First-principles data

We ran MACE-MPA-0 (machine-learned potential) on a neutral Mo vacancy defect (next to 3 S and 3 Se) in Mo2 S1 Se3 (P3m1, No. 156) (24-atom supercell, elemental reference states) (remark: doubtful: it includes the strain energy of another functional's geometry) and found that its formation energy is 4.36 eV. We ran r2SCAN on Pb3 Sn1 (P6₃/mmc, No. 194) and found that its density of states within about 0.2 eV of the Fermi level is 0.461 states/eV per atom. We ran LDA on a neutral Si-on-Ge antisite (site 1 of 2) in Si2CGe (R3m) (32-atom cell, from the pure elements) and found that its formation energy is -0.34 eV. When a (100)-oriented surface of N2 Ti1 V1 W2 (Imm2, No. 44) (4.2-Å-thick slab) is calculated with PBE, the work function is 3.75 eV. When an As-for-Se substitution (site 1 of 2) in Ge2 S1 Se3 (C2, No. 5) (x_As = 16.7%) is calculated with HSE06@PBE, the computed widest gap near the Fermi level is 0.836 eV, the computed gap between filled and empty levels is 0.836 eV, the net spin moment of the cell is 1 μB and the largest spin moment on one atom is 0.268 μB. When pyrite PtP₂ is calculated with MACE-MPA-0 (machine-learned potential), the formation energy is -0.70 eV per atom. We ran HSE06@PBE on a (010)-oriented surface of Al3 In1 N4 (Cm, No. 8) (6.4-Å-thick slab) and found that its electron affinity is 3.49 eV. We ran PBE on N substituting for O (site 6 of 8) in Hf2ZrTiO8 (Pmm2) (12.5% N) and found that its lattice constant a is 3.964 Å, its lattice constant b is 4.033 Å, its lattice constant c is 10.39 Å, its mean distance from the doped site to its 3 nearest neighbours is 2.115 Å and its change in volume per atom is 1.410 %.